Simulation summary

Q: What does rev-vdW-DF2//r2SCAN+rVV10 give for HfCp(NMe2)3 adsorbed on hydroxylated anatase TiO2(001), with 4.7 terminal OH per nm² (coverage 0.78 per nm², reacted: HfC11H24N3 (with H from the surface, on O)) (remark: not checked against measurements; the real surface's reconstruction is left out; other products may be lower)?
A: The reactive adsorption energy from the gas (negative if exothermic) is -1.56 eV.

Task: estimate the LAK on r2SCAN geometries result for an O atom (bonded to 2 In and 2 Zn; 2.64 Å from the defect) at an O vacancy (charge 0; the missing O was bonded to 2 In and 3 Zn; nearest metals Zn at 2.0 Å, In at 2.0 Å, Zn at 2.1 Å, In at 2.2 Å and Zn at 2.5 Å) in amorphous In-Zn oxide (In:Zn = 1:2) (remark: such values missed their lab check; a learned potential made the glass; it may ionize in a larger cell).
Answer: ¹⁷O quadrupole coupling C_Q (eQV_zz/h) -2.02 MHz

Q: What does DFT (PBEsol) give for randomly distributed substitutional Ru on Rh sites in cubic RhAl [Pm3̄m] (Rh-site fraction 6%, overall site fraction 2.8/100)?
A: The d_min(Ru–Ru) is 3.01 angstrom, the d_min(Ru–Rh) is 2.97 angstrom, the d_min(Ru–Al) is 2.54 angstrom, the d_min(Rh–Rh) is 2.95 angstrom, the d_min(Rh–Al) is 2.55 angstrom and the d_min(Al–Al) is 2.92 angstrom.

Q: What does PBEsol with a finer k-mesh on r2SCAN+rVV10 geometries give for a shorted capacitor of tetragonal (P4mm) PbTiO3 (001) between Pt(001) electrodes (16 cation planes thick, ending in TiO2 below and PbO above, fcc Pt strained to fit the film, abrupt single-domain model, at the bottom electrode) (remark: the same calculation in r2SCAN+rVV10 missed its lab check; a band edge is near the Fermi level in r2SCAN+rVV10, so carriers may spill into the film; includes any change in the interface's bonding)?
A: The Φn(P away from electrode) − Φn(P toward electrode) is 0.81 eV.

Task: estimate the DFT (r2SCAN) result for a Zn atom (bonded to 4 O; 3.00 Å from the defect) at interstitial H (charge +1; as a hydroxyl; nearest metals Zn at 2.5 Å, Zn at 2.6 Å, Zn at 2.6 Å, Zn at 2.9 Å and Zn at 3.0 Å) in amorphous phase of In-Ga-Zn-O with 1:1:2 cation stoichiometry (remark: not checked against measurements; a learned potential made the glass; includes a lasting rearrangement of the glass; without the cell's charged background, about 0.2 eV higher per unit of positive charge; with the core hole its sign may differ).
Answer: initial-state chemical shift of the Zn 1s binding energy from its mean in the defect-free film -0.36 eV and initial-state zinc 1s core-electron binding energy minus that of the same atom without the defect 0.16 eV

Task: estimate the rev-vdW-DF2//r2SCAN+rVV10 result for the reaction [C4H12NSi]* + Ru(PhEt)(Et-chd) → [C4H12NSi]Ru(PhEt)* + Et-chd (Ru(PhEt)(Et-chd) = (1-ethyl-1,4-cyclohexadiene)(ethylbenzene)ruthenium) at a full inhibitor layer of bis(dimethylamino)dimethylsilane (bound by SiMe2(NMe2)2 + H* → SiC4H12N* + C2H7N; 0.7 per nm²) on methylated a-SiO₂ slab modeling SiOCH, bearing 2.8 Si-CH₃ groups and 1.4 OH groups per nm² (simulation cell cross-section 1.45 nm²) (remark: not checked against measurements; from a constrained structure, not a true saddle; one patch of a glass that a learned potential made; the slab may have a lower form).
Answer: saddle-point energy relative to the isolated reactants 2.21 eV and activation energy Ea referenced to the adsorbed state 2.86 eV

Task: estimate the DFT (PBEsol) result for Al diffusing interstitially in cubic Y₂O₃ (path: the lowest for long-range travel, charge +3) (remark: not checked against measurements).
Answer: lowest eigenvalue of the saddle-point elastic dipole tensor relative to the orientation-averaged ground state (positive for lattice expansion) -11.5 eV, middle eigenvalue of ΔP = P_saddle − ⟨P_ground state⟩, with ⟨ ⟩ the average over orientations (positive for lattice expansion) -1.5 eV and maximum eigenvalue of the elastic dipole difference P_saddle − ⟨Pgs⟩, with ⟨ ⟩ the average over orientations (positive = expansive) 1.0 eV

Task: estimate the rev-vdW-DF2//r2SCAN+rVV10 result for the reaction SiMe3(NHSiMe3) → C6H18NSi2* + H* (by C-H scission, with the H going to the surface's N; SiMe3(NHSiMe3) = hexamethyldisilazane) on clean TiN(100) (simulation cell cross-section 1.16 nm²) (remark: r2SCAN+rVV10 missed its lab check on barriers).
Answer: activation energy Ea referenced to the adsorbed state 1.10 eV and saddle-point energy relative to the isolated reactants 0.33 eV